First-principles data

## GaN (wurtzite), Fe content 4.17% of cation sites, stress-free, one quasi-random Ga46Fe2N48 cell
r²SCAN results
remark: not checked against measurements
longitudinal acoustic velocity along c (open circuit): 8.09 km s⁻¹

## wurtzite ZnO with Ge on 2.08% of the cation sites and compensating vacancies on 2.08% of the cation sites, stress-free, one quasi-random Zn46GeO48 cell
LDA results
remark: not checked against measurements
longitudinal acoustic velocity along c (open circuit): 6.39 km s⁻¹

## ZnO (wurtzite), Cd content 8.33% of cation sites, (0001) film at +3% biaxial strain, one quasi-random Zn44Cd4O48 cell
LDA results
remark: not checked against measurements
longitudinal acoustic velocity along c (open circuit): 5.76 km s⁻¹

## wurtzite ZnO:Zr with 4.17% cation-site substitution and 4.17% of cation sites vacant for charge compensation, stress-free, one quasi-random Zn44Zr2O48 cell
r²SCAN results
remark: not checked against measurements
longitudinal acoustic velocity along c (open circuit): 5.58 km s⁻¹

## wurtzite Zn0.67Mg0.33O with Ga on 8.33% of the cation sites and compensating vacancies on 4.17% of the cation sites, stress-free, one quasi-random Zn26Mg16Ga4O48 cell
r2SCAN+rVV10 results
remark: not checked against measurements
longitudinal acoustic velocity along c (open circuit): 6.31 km s⁻¹